r²SCAN gives orthorhombic WFeB (tungsten iron boride) (Pnma, No. 62) (no spin) a volume of 10.2 Å³ per atom.